DFT results

Compound, System, Functional, Result
alpha-Al2O3, "Mg–C defect pair (Mg_{Al}–C_{Al}), charge -1, spin 1/2, about C1 symmetry, nucleus: Al with 6 O at 1.83 to 2.08 Å, 3.14 Å from the atom with the most spin", HSE06, quadrupole coupling eQVzz/h of ²⁷Al 4.50 MHz; field-gradient asymmetry η 0.57; net spin on the atom (in its Voronoi cell) 0.006 electrons; net s spin on the atom (in its PAW sphere) 0.002 electrons; net p spin on the atom (in its PAW sphere) 0.002 electrons; net d spin on the atom (in its PAW sphere) 0.001 electrons
AlN, "Zr–S defect pair (Zr_{Al}–S_{N}), charge 0, spin 1, about C3v symmetry, nucleus: Al with 4 N at 1.89 to 1.92 Å, 4.38 Å from the atom with the most spin", r2SCAN on HSE06 geometries, quadrupole coupling eQVzz/h of ²⁷Al 3.28 MHz; net spin on the atom (in its Voronoi cell) 0.010 electrons